First-principles data

PBEsol run on Ti2Pt3Cu3 (space group R32), (10-10) surface, 8.1 Å film finished: surface energy = 2.11 J/m2
MACE-MPA-0 (machine-learned potential) run on LaNi4Ge2 (space group I4/mcm), (101) surface, 7.8 Å film finished: surface energy = 1.31 J/m2
optPBE-vdW run on YNi4Sb2 (yttrium nickel antimonide) (space group P42/mnm), (100) facet, 7.4 Å thick layer (remark: doubtful: it includes the strain energy of another functional's geometry) finished: surface energy = 1.33 J/m2
PBEsol run on NbWGe4 (niobium tungsten germanide) (space group C2/m), (110) facet, 9.3 Å thick layer finished: surface energy = 1.88 J/m2